| crystal | case | functional | remark | result |
|---|---|---|---|---|
| pristine ruthenium (0001) substrate | Ru atom (bonded to 4 O, and to Ru of the surface) of intact adsorbed RuO4, coverage 0.99 per nm² | r²SCAN on r²SCAN+rVV10 geometries | partly dissociated, with a bond stretched by over 18%; at best metastable, as a reacted form is lower | ground-state q_Bader(Ru) 1.32 e; final-state partial charge on Ru from Bader analysis, including the charge of the core hole 0.91 e; gain in QTAIM electron population of the adsorbate due to the core hole (exaggerates the charge transfer) 1.15 |
| pristine RuAl(110) | surface Ru atom (bonded to 6 Al and 4 Ru, and to 2 C of the adsorbate; 0.2 Å above the adsorbate-free surface's top heavy atom; one of 2 alike) beside intact adsorbed CpH, coverage 1.00 per nm² | r²SCAN on r²SCAN+rVV10 geometries | - | ground-state q_Bader(Ru) -1.44 e; final-state partial charge on Ru from Bader analysis, including the charge of the core hole -1.36 e |